With rSCAN, we obtain for Cs3KRb2S6 (space group Imm2) (remark: doubtful: it includes the strain energy of another functional's geometry) an energy of mixing ΔE_mix (reference states: CsRbS2 and CsKS2, both in space group Imm2) of -0.163 meV atom⁻¹.
With DFT (PBEsol), we obtain for MgAl2O4 spinel (space group Fd-3m) a Hill shear modulus of 98.42 GPa, a VRH-averaged elastic modulus E of 252.2 GPa, a C11 of 267.9 GPa, a C12 of 154.1 GPa, a C44 of 142.0 GPa and a Hill-averaged Poisson ratio of 0.281. As measured, it has a shear modulus of 108.2 GPa (300 K), a Young's modulus of 237.9 GPa (spinel, ceramic, sintered, about 5% porosity), a C11 of 279 GPa (spinel, single crystal, 298 K), a C12 of 153 GPa (cubic, single crystal), a C44 of 156.2 GPa (spinel, single crystal, 298 K, adiabatic, natural crystal disordered by heating, 23% inversion, resonance) and a Poisson's ratio of 0.26 (spinel, polycrystal).
Calculations on Ta2CoIrGe2 (space group Cmm2) with DFT (r2SCAN) yield a volumetric mass density of 12.07 g/cm^3, a mean NN distance of 2.507 Å, a length of lattice vector a of 8.333 Å, a b-axis lattice constant of 8.398 Å, a cell parameter along the c axis of 5.965 Å and a mean Co–neighbor distance (8 nearest neighbors) of 2.527 Å.
With AM05, we obtain for Al2LaSiZn (space group I4mm) an electronic density of states near the Fermi level (within about 0.4 eV) of 0.454 states/eV per atom.
Calculations on a HgSTe4Zn4(100) slab (space group Imm2) (t_film = 8.5 Å) with MACE-MPA-0 (machine-learned potential) yield a specific surface energy of 0.17 J m-2.
With DFT (PBEsol), we obtain for a PbFCl-type BaFI(100) slab (t_film = 11.5 Å) a mean NN distance of 2.883 Å, a z_max − z_min of the slab's atomic positions of 9.635 Å and a minimum nearest-neighbour distance of 2.529 Å.
Calculations on AgInHfS3 (space group Cmcm) with hybrid DFT (HSE06) yield a calculated E_g^dir of 1.339 eV.
With EAM (force field), we obtain for PdTa2 (space group P4/nmm) (remark: without LO-TO splitting) a maximum zone-center phonon frequency (no LO-TO splitting) of 158 cm-1.
Calculations on P substituting for S (site 1 of 3) in Ba2CdS3 (space group Pnma) (1 in 24) with DFT (PBEsol) yield a total magnetization of the cell of 1 μ_B and a maximum site-projected spin moment of 0.435 μ_B.
Calculations on C2Hf3N2Zr5 (space group C2) with vdW-DF-cx (remark: doubtful: it includes the strain energy of another functional's geometry) yield an energy of mixing ΔE_mix (reference states: Zr4CN and Hf4CN, both in space group I-4m2) of -1.817 meV atom⁻¹.
Calculations on Rh3Co5 (space group P2/m) with DFT (r2SCAN) yield a cell volume per atom of 12.3 Å³/atom.
With PET-OMat-S+D3(BJ) (machine-learned potential), we obtain for Sb6SeTe8 (space group C2/m) (remark: without LO-TO splitting) a maximum zone-center phonon frequency (no LO-TO splitting) of 168 cm-1.